Calculated properties

diamond cubic silicon, Au_Si–N_Si complex, charge 0, spin 1, about C3v symmetry, nucleus: Si with 4 Si at 2.35 to 2.36 Å, 7.7 Å from the atom with the most spin, mean of 6 alike
functional: PBEsol on HSE06 geometries
remark: the ground state is unsure; the isotropic part lacks core polarization
isotropic ²⁹Si hyperfine parameter A_iso: -3.77 MHz
²⁹Si dipolar hyperfine coupling T (A∥ = a_iso + 2T): -1.21 MHz